Mo(CO)3 adsorbed on the Mo(110) surface precovered with 11.4 × 10^14 O atoms/cm², 1.75 nm² cell | rev-vdW-DF2 (remark: the layer rearranges into a higher form than its reference, and a lower one may exist; the layer has a lower arrangement that the search missed) | d<sub>min</sub>(Mo_ads-Mo_surf): 2.64 angstrom | smallest bond length between C of the adsorbate and Mo of the surface: 2.62 angstrom | smallest bond length between O of the adsorbate and Mo of the surface: 2.30 angstrom | max. Mo-C bond length (adsorbate): 2.07 angstrom | max. C-O bond length (adsorbate): 1.22 angstrom
Mo(HN(CH3)2)N adsorbed on Mo/N-terminated β-Mo2N(001) | rev-vdW-DF2 (remark: the program warned about an electronic state) | d<sub>min</sub>(Mo_ads-Mo_surf): 2.43 angstrom | smallest bond length between Mo of the adsorbate and N of the surface: 2.63 angstrom | smallest bond length between N of the adsorbate and Mo of the surface: 2.11 angstrom | max. Mo-N bond length (adsorbate): 2.23 angstrom | max. C-N bond length (adsorbate): 1.49 angstrom